Computed values

Ga2MgCa (space group P4/mmm) by r2SCAN meta-GGA → ratio of absorption cross-section to particle volume for a small sphere suspended in water at wavelengths of 400 to 700 nm 21 μm²/μm³, ratio of absorption cross-section to particle volume for a small sphere suspended in water at wavelengths of 700 to 1350 nm 2.0 μm²/μm³
GaPd5 (space group C2/m) by r2SCAN meta-GGA → electric field gradient Vzz at Ga 3.44 ×10²¹ V/m², Ga quadrupolar asymmetry parameter ηQ 0.83, Ga NQCC (absolute value) 14.2 MHz, highest Ga NQR frequency 7.89 MHz
Ru2La5Te2 (space group Cmce) by r2SCAN+rVV10 → volume 29.2 Å³ per atom
Ca2N2Se (space group P-1) by r2SCAN meta-GGA → average net Bader charge per Ca atom 1.51 e, average net Bader charge per N atom -0.77 e, average net Bader charge per Se atom -1.48 e
Mo15Nb (space group Pm-3m) by r2SCAN meta-GGA → shortest Mo–Mo bond length 2.72 angstrom, dNN(Nb–Mo) 2.75 angstrom
Cu4Co3Sc2 (space group Fmmm) by r2SCAN meta-GGA → magnetization M 0.00 Bohr magnetons per atom
KAg2RhCl6 (space group R-3) by r2SCAN+rVV10 shifted to the HSE06 gap → RI (long-wavelength limit) 1.89, optical dielectric constant 3.57, 589 nm refractive index 1.95, optical anisotropy Δn in the long-wavelength limit 0.078, optical anisotropy Δn (589 nm) 0.100, reciprocal dispersive power 18
NbGaO4 (space group Pnc2) by r2SCAN meta-GGA → energy offset between the first and second valence bands 0.24 eV
Cu3NiLa2Si4 (space group P-4m2) by r2SCAN meta-GGA → electric field gradient Vzz at La 1.88 ×10²¹ V/m², La quadrupolar asymmetry parameter ηQ 0.72, La NQCC (absolute value) 9.37 MHz, highest La NQR frequency 1.90 MHz, electric field gradient Vzz at Ni -0.80 ×10²¹ V/m², Ni quadrupolar asymmetry parameter ηQ 0.00
Pd5Sb2Se2 (space group C2/m), 121Sb Mössbauer effect by r2SCAN meta-GGA → Sb Mössbauer shift δ (w.r.t. InSb) -0.51 mm/s, Sb quadrupole coupling constant 2.62 mm/s, electric field gradient Vzz at Sb -5.98 ×10²¹ V/m², Sb quadrupolar asymmetry parameter ηQ 0.88
U2MnTl2Se6 (space group C2/m) by r2SCAN+rVV10 → number of electrons in occupied 5f states per U atom 2.9, occupied U 5f band center relative to the Fermi level -1.02 eV, number of electrons in occupied 4p states per Se atom 4.5, occupied Se 4p band center relative to the Fermi level -2.94 eV
Ni5MnSc6 (space group Pmma) by r2SCAN meta-GGA → electric field gradient Vzz at Mn -0.86 ×10²¹ V/m², Mn quadrupolar asymmetry parameter ηQ 0.41, Mn NQCC (absolute value) 6.90 MHz, highest Mn NQR frequency 2.01 MHz
RbNiNpSe3 (space group P21/m) by r2SCAN+rVV10 → Ni NQCC (absolute value) 15.3 MHz, highest Ni NQR frequency 8.52 MHz
CrAlLa2O6 (space group C2/m) by r2SCAN+U → effective mass of holes at 5° to the bc-plane normal 2.7 m_0, mh* along b 5.3 m_0, hole effective mass at 5° from the c axis 5.4 m_0
Ga2Zn4Mg (space group P-1) by r2SCAN meta-GGA → second-order elastic constant C24 17.2 GPa, second-order elastic constant C25 2.6 GPa, second-order elastic constant C26 0.0 GPa, second-order elastic constant C34 12.2 GPa, second-order elastic constant C35 -0.5 GPa, second-order elastic constant C36 -1.2 GPa
Re2Sm3O9 (space group P-1) by r2SCAN meta-GGA → Bader volume averaged over Sm sites 14.9 Å3, Bader volume averaged over Re sites 11.4 Å3, Bader volume averaged over O sites 12.6 Å3
Ca5RhAg4 (space group P4/mmm) by r2SCAN meta-GGA (remark: metallic, and in good metals electrons carry most of the heat) → Pugh's ratio B/G 2.31, P-wave velocity VP 3.73 km/s, transverse acoustic velocity 1.95 km/s, Debye sound velocity vD 2.18 km/s, Debye characteristic temperature 226 K, minimum lattice contribution to the thermal conductivity 0.51 W/mK
MoULi2O6 (space group P1) by r2SCAN+U → site-averaged Mo spin moment (incl. induced contributions) 2 Bohr magnetons
half-Heusler MgNiBi (space group F-43m) by r2SCAN meta-GGA → average net Bader charge per Mg atom 1.57 e, average net Bader charge per Ni atom -0.94 e, average net Bader charge per Bi atom -0.63 e
C16H28N2O16S2 (space group P-1) by r2SCAN+SOC → valence-band spin splitting Δv 0.00 meV, spin-splitting coefficient αVB 0.00 eV Å, conduction-electron spin splitting 0.00 meV, spin-splitting coefficient αCB 0.00 eV Å
Sn4IrNi3Sr2 (space group P-4m2), 119Sn Mössbauer effect by r2SCAN meta-GGA → average isomer shift relative to CaSnO3 or SnO2 1.74 mm/s
hexagonal Li2O2 (space group P63/mmc) by r2SCAN meta-GGA → energy offset between the first and second valence bands 0.00 eV
Pt4HfMg3 (space group Pmma) by r2SCAN meta-GGA → second-order elastic constant C11 269 GPa, second-order elastic constant C12 91.4 GPa, second-order elastic constant C13 97.4 GPa, second-order elastic constant C22 255 GPa, second-order elastic constant C23 108 GPa, second-order elastic constant C33 254 GPa
KTlC4N4 (space group I4_1/a) by r2SCAN meta-GGA → Pugh's ratio B/G 2.60, P-wave velocity VP 2.37 km/s, transverse acoustic velocity 1.20 km/s, Debye sound velocity vD 1.34 km/s, Debye characteristic temperature 146 K, minimum lattice contribution to the thermal conductivity 0.35 W/mK
CuLiP2O6 (space group C2/c) by r2SCAN meta-GGA → average net Bader charge per Li atom 0.91 e, average net Bader charge per Cu atom 0.74 e, average net Bader charge per P atom 3.87 e, average net Bader charge per O atom -1.57 e
Pd7Er3P4 (space group C2/m) by r2SCAN meta-GGA → real permittivity ε′ at 633 nm 4.8, Im(ε) at 633 nm 14
GaAg2Mg3 (space group P4/mmm) by r2SCAN meta-GGA → ρλ along the worst axis 11.6 ×10⁻¹⁶ Ω m²
RhBiCl6 (space group C2) by r2SCAN+rVV10 → DOS-weighted average of E − E_VBM over occupied Cl 3p states -2.89 eV
MgBr2·H2O (space group Pnma) by r2SCAN+rVV10 shifted to the HSE06 gap → lowest photon energy with direct absorption coefficient α_dir ≥ 1 μm⁻¹ 5.84 eV, theoretical energy difference ΔE (absorption onset minus band gap) 0.07 eV, lowest photon energy with direct absorption coefficient α_dir ≥ 10 μm⁻¹ 6.61 eV, 589 nm absorption coefficient due to k-conserving transitions 0.00 per μm, maximum theoretical PV efficiency for a 0.5-micrometer-thick absorber (direct absorption only) 0.0 %
Ga8Zn2Cu (space group P4/mmm) by r2SCAN meta-GGA → real permittivity ε′ at 633 nm -48, Im(ε) at 633 nm 28
GaIr2SrGe (space group P4/nmm) by r2SCAN meta-GGA → ρλ along the worst axis 24.3 ×10⁻¹⁶ Ω m²
TlCs4Br6 (space group R-3) by r2SCAN+rVV10 → enthalpy of formation -1.69 eV/atom